Computed values

With optB88-vdW//r²SCAN+rVV10, we obtain for the reaction [C4H4N]* + HfCl4 → Cl* + [C4H4N]HfCl3 at a full inhibitor layer of pyrrole (bound by pyrrole + OH* → C4H4N* + H2O; 3.3 per nm²) on a-HfO2 with an OH site density of 6.7 sites/nm² (simulation cell cross-section 1.19 nm²) (remark: not checked against measurements; in the adsorbed product the ligand only bridges to the surface; one patch of a glass that a learned potential made; other bonds change too) a reaction energy (from the separated reactants to the adsorbed products) of -0.91 eV. With r2SCAN, we obtain for zinc blende GaN doped with Si on 18.8% of cation sites, charge-compensated by cation vacancies on 6.25% of cation sites (unstressed, disorder represented by a single Ga36Si9N48 quasirandom cell) (remark: not checked against measurements) a lattice constant a of 4.429 Å. Calculations on a Cl atom (in Cl2Si; bonded to Si) of reacted SiH2Cl2 (split into Cl2Si (on Rh) and 2 × H (on Rh)) on bare Rh(111) surface (θ = 1.01 nm⁻²) with r²SCAN on r²SCAN+rVV10 geometries (remark: other products may be lower) yield a Bader charge of Cl (ground state) of -0.73 e, a Bader charge of Cl (with the core hole, counting its charge) of -0.06 e and an adsorbate's gain of Bader electrons with the core hole (which overstates the charge transfer) of 0.80. With r2SCAN, we obtain for an unsupported (110) film with a thickness of 0.68 nm, made of tungsten silicide (WSi2) (I4/mmm) (3 layers of atoms, upper face decorated with ordered fluorine adatoms at an areal density of 5.6 nm⁻²) (remark: magnetic here, unlike the bulk, perhaps spuriously) a largest atomic magnetic moment of 0.36 μB, a lowest atomic magnetic moment (negative if opposed to the largest) of 0.00 μB and a net sum of the atomic magnetic moments (per 10-atom cell) of 0.58 μB. Calculations on the N(O)-H(i) associate in magnesium monoxide (MgO) (ground-state structure at each charge state q) with r2SCAN (remark: not checked against measurements) yield a relaxation volume (charge 0) of 5.3 Å³, a slope of the formation energy with tensile biaxial strain in the (001) plane (charge 0) of -77 meV/%, a slope of the formation energy with tensile strain under uniaxial stress along [110] (charge 0, minimum over orientations) of -55 meV/% and a slope of the formation energy with tensile strain under uniaxial stress along [110] (charge 0, maximum over orientations) of -18 meV/%. Calculations on Ce-doped polar orthorhombic ZrO2 (Pca2₁) with Ce on 6.25% of cation sites ((111) film, equibiaxial strain -2%, one SQS realization, cell contents Zr30Ce2O64) with LDA (remark: not checked against measurements) yield a lattice constant a of 5.178 Å, a lattice constant b of 5.014 Å and a lattice constant c of 5.036 Å. Calculations on HCHO(a) → CH2(a) + O(a) on the Si-terminated (110) face of Mo5Si3 with r²SCAN+rVV10//rev-vdW-DF2 (remark: not checked against measurements) yield a reaction energy (each species adsorbed separately) of -1.10 eV. With r²SCAN+rVV10, we obtain for a single C atom adsorbed on a suspended h-BN monolayer a most stable charge with Fermi level in mid gap of 0.00 e.